| formula | space group | system | theory | remark | isotropic ²⁷Al hyperfine coupling a [MHz] | axial ²⁷Al hyperfine coupling b (A∥ = a + 2b) [MHz] |
|---|---|---|---|---|---|---|
| α-Al2O3 | R-3c | interstitial O next to interstitial O, charge +1, spin 1/2, about C1 symmetry, nucleus: Al with 5 O at 1.77 to 2.11 Å, 2.48 Å from the atom with the most spin | DD-PBE0 on HSE06 geometries | the isotropic part lacks core polarization | -1.96 | 0.89 |